r2SCAN-L predicts that the Pt-Cd compound Pt3Cd (Cmmm, orthorhombic) has a ΔHf of -0.23 eV/atom.

DFT (r2SCAN) predicts that niobium indium carbide (R3m, rhombohedral) has a lattice parameter a of 3.166 Å, a lattice constant c of 21.83 Å, a ρ of 8.223 g/cc and an average nearest-neighbor distance of 2.400 Å. Experiment gives Nb2InC (P63/mmc) a density of 8.3 g/cm³.

HSE06+D3 gives AsBGaN (P-6m2, hexagonal) a calculated direct band gap of 0.706 eV.

vdW-DF-C09 gives Sr3Fe2O5 (Immm) (at 4 GPa) a net magnetization of 0.59 μ_B/atom.

MS1 predicts that KClF2 (R-3m) has an electron band mass of 1.28 m_0.

PET-MAD-S 1.6 (machine-learned potential) predicts that titanium molybdenum boride (Ti2MoB2) (P4/mbm, tetragonal) (remark: without LO-TO splitting) has a top zone-centre optical mode of 665 cm⁻¹.

DFT-LDA gives AsMoP (C2/m, monoclinic) (remark: without LO-TO splitting) a top zone-centre optical mode of 435 cm⁻¹.

PBE0 predicts that lanthanum yttrium lutetium oxide (La2YLuO6) (P21/c, monoclinic) (remark: doubtful: the step to a band edge, which was taken from another method's bands, may not hold here) has a calculated band gap of 7.04 eV.

DFT (r2SCAN) predicts that NbSiAs (P4/nmm) has a ΔHf of -0.65 eV/atom.

DFT (r2SCAN) predicts that the W-Ru-Al compound W2Ru3Al3 (P-6m2, hexagonal) has a cell volume per atom of 14.4 Å3/atom.

PET-OMat-S (machine-learned potential) gives Al5P4As (I-4) (at 2 GPa) an average κL at room temperature of 40.59 W/m-K, a lattice thermal conductivity κ⊥ (normal to c) at room temperature of 41.07 W/m-K, a lattice thermal conductivity parallel to c (300 K) of 39.65 W/m-K and an average lattice thermal conductivity of the isotopically pure crystal at room temperature of 40.59 W/m-K.

r2SCAN+D3(BJ)-ATM predicts that AsB2P (P-4m2, tetragonal) (at 16 GPa) has a cell volume per atom of 11.5 Å3/atom.